Calculated properties

BiInHg2Sr [C2/m, no. 12] was studied in MACE-MPA-0 (machine-learned potential) (remark: without LO-TO splitting), where its highest zone-center phonon equals 124 cm-1.
Mg2KF5 [Immm, no. 71] was studied in PET-MAD-S 1.6 (machine-learned potential) (remark: without LO-TO splitting), where its highest zone-center phonon equals 478 cm-1.